Calculated properties

In2TiF6 (C2/m, monoclinic), sheared by +4.5% between the [001] and [010] axes / GGA-PBEsol / energy relative to the unstrained cell: 0.332 meV/atom / shear stress: 0.136 GPa
LaYMo2N6 (Amm2, orthorhombic), -2.25% biaxial strain parallel to (010), zero out-of-plane strain / GGA-PBEsol / energy relative to the unstrained cell: 13.89 meV/atom / mean in-plane stress, positive in tension: -7.378 GPa
SnPbGe3Si3 (Pm, monoclinic), -2% equibiaxial strain in (001) / HSE / energy relative to the unstrained cell: 9.872 meV/atom / mean in-plane stress, positive in tension: -3.201 GPa
PNO (I212121), +0.8% uniaxial strain along [100] / r²SCAN / energy relative to the unstrained cell: 0.241 meV/atom / uniaxial stress, positive in tension: 0.796 GPa
InGaZnO4 (R3m), +1% biaxial strain in the (10-10) plane, other dimensions held / r²SCAN / energy relative to the unstrained cell: 2.641 meV/atom / mean in-plane stress, positive in tension: 3.799 GPa
RuCoNiAl3 (P4mm, tetragonal), -1% equibiaxial strain in (110) / MACE-MPA-0 (machine-learned potential) / energy relative to the unstrained cell: 2.986 meV/atom / mean in-plane stress, positive in tension: -3.929 GPa
Lu2CrO6 (I-42m, tetragonal), sheared by +3% between the [110] and [001] axes / r²SCAN / energy relative to the unstrained cell: 0.966 meV/atom / shear stress: 0.801 GPa
NaGaAs (C2/m), +3.38% shear strain between [001] and [010] / rSCAN / energy relative to the unstrained cell: 1.142 meV/atom / shear stress: 0.462 GPa
Be3ZnSe4 (P-43m, cubic), +1.5% biaxial strain parallel to (110), zero out-of-plane strain / r²SCAN / energy relative to the unstrained cell: 4.600 meV/atom / mean in-plane stress, positive in tension: 2.661 GPa
Mg2GeO4 (Imma), -1% uniaxial strain along [001] / r²SCAN / energy relative to the unstrained cell: 0.619 meV/atom / uniaxial stress, positive in tension: -1.946 GPa
K2HgSiSe4 (I-42m), +1.2% uniaxial strain along [001] / vdW-DF2 / energy relative to the unstrained cell: 0.742 meV/atom / uniaxial stress, positive in tension: 0.673 GPa
In2Si2O7 (C2/m), -2.4% uniaxial strain along [010] / PET-OMAD-S (machine-learned potential) / energy relative to the unstrained cell: 2.708 meV/atom / uniaxial stress, positive in tension: -3.002 GPa
Ag2In2SeS3 (C2, monoclinic), +1.5% biaxial strain parallel to (001), zero out-of-plane strain / r²SCAN / energy relative to the unstrained cell: 4.180 meV/atom / mean in-plane stress, positive in tension: 1.704 GPa
SnS (Pnma, orthorhombic), uniaxial [001] strain of -1.2% / r²SCAN (remark: doubtful: it relaxed to a cell whose proportions differ from the given one's by over 8%) / energy relative to the unstrained cell: 0.220 meV/atom / uniaxial stress, positive in tension: -0.192 GPa
In2GaAlAs3P (Cm, monoclinic), -2% equibiaxial strain in (001) / GGA-PBEsol / energy relative to the unstrained cell: 7.151 meV/atom / mean in-plane stress, positive in tension: -2.367 GPa
Be2Mg2Se3Te (R3m, rhombohedral), under uniaxial strain of +2% in the [1-100] direction, other dimensions fixed / GGA-PBEsol / energy relative to the unstrained cell: 2.250 meV/atom / uniaxial stress, positive in tension: 1.554 GPa
BeGaAlSe4 (I-4, tetragonal), +1.6% biaxial strain parallel to (001), zero out-of-plane strain / PET-OMAD-S (machine-learned potential) / energy relative to the unstrained cell: 3.562 meV/atom / mean in-plane stress, positive in tension: 1.572 GPa
GaAl2P3 (P3m1, trigonal), uniaxial [0001] strain of -2.4% / GGA-PBEsol / energy relative to the unstrained cell: 5.656 meV/atom / uniaxial stress, positive in tension: -3.624 GPa
TiRh7 (Fm-3m, cubic), +3% biaxial strain parallel to (001), zero out-of-plane strain / PET-MAD-S 1.6 (machine-learned potential) / energy relative to the unstrained cell: 38.36 meV/atom / mean in-plane stress, positive in tension: 13.97 GPa
FeSi-type PtAl, sheared by +1.5% between the [110] and [001] axes / EAM (force field) / energy relative to the unstrained cell: 0.219 meV/atom / shear stress: 0.316 GPa
L12 MnPt3 (Pm-3m, cubic), +1.6% equibiaxial strain in (110) / PET-OMat-S (machine-learned potential) / energy relative to the unstrained cell: 7.569 meV/atom / mean in-plane stress, positive in tension: 5.070 GPa
Mg5ZnO6 (R32), +1% biaxial strain in the (0001) plane / PET-OMat-S (machine-learned potential) / energy relative to the unstrained cell: 1.574 meV/atom / mean in-plane stress, positive in tension: 2.144 GPa
ordered Sn0.3Ge0.1Si0.6 (R3m, rhombohedral), sheared by +1.12% between the [0001] and [11-20] axes / PET-MAD-S 1.6+D3(BJ) (machine-learned potential) / energy relative to the unstrained cell: 0.251 meV/atom / shear stress: 0.330 GPa
Zn3Al (C2/m, monoclinic), +1% equibiaxial strain in (010) / HISS (remark: doubtful: the k-mesh, or the interpolation on it, may be too coarse) / energy relative to the unstrained cell: 0.910 meV/atom / mean in-plane stress, positive in tension: 0.477 GPa